First-principles data

DFT (PBEsol) predicts that hexagonal Ga1 N2 Nb1 in P6₃/mmc has a volumetric mass density of 7.99 g/cm³ and a decomposition energy ΔE_d (compound minus competing phases) of 246 meV per atom.